Computed values

| Formula | Space group | System | Functional | Result |
|---|---|---|---|---|
| SrTiNb2N5 | P21/m | - | DFT-r2SCAN | density 5.46 g/cm³; E_compound − E_competing phases -24 meV atom⁻¹; atomisation energy per atom 6.19 eV atom⁻¹; DOS at E_F 0.13 per eV per atom |
| CuPtS2 | P42/m | - | r2SCAN+rVV10 | density 8.01 g/cm³; E_compound − E_competing phases 75 meV atom⁻¹; atomisation energy per atom 4.43 eV atom⁻¹; DOS at E_F 0.49 per eV per atom |
| AuSbS3 | Pbcm | - | r2SCAN+rVV10 | density 6.06 g/cm³; E_compound − E_competing phases 37 meV atom⁻¹; atomisation energy per atom 3.33 eV atom⁻¹ |
| MoCr2Mn2 | I4/mmm | spin-unpolarized | r2SCAN+rVV10 | density 8.72 g/cm³; atomisation energy per atom 3.76 eV atom⁻¹; DOS at E_F 0.946 per eV per atom |
| Ag2PtMoTe6 | P3 | - | r2SCAN+rVV10 | density 8.18 g/cm³; E_compound − E_competing phases 47 meV atom⁻¹; atomisation energy per atom 3.55 eV atom⁻¹; DOS at E_F 0.26 per eV per atom |
| YGa3N4 | I-42m | - | DFT-r2SCAN | density 5.72 g/cm³; E_compound − E_competing phases 187 meV atom⁻¹; atomisation energy per atom 4.77 eV atom⁻¹ |
| SrNbWO6 | P-1 | - | DFT-r2SCAN | density 6.53 g/cm³; E_compound − E_competing phases 49 meV atom⁻¹; atomisation energy per atom 6.52 eV atom⁻¹; DOS at E_F 0.16 per eV per atom |
| Na5RuO4 | C2/m | - | DFT-r2SCAN | density 3.25 g/cm³; E_compound − E_competing phases -6 meV atom⁻¹; atomisation energy per atom 3.73 eV atom⁻¹ |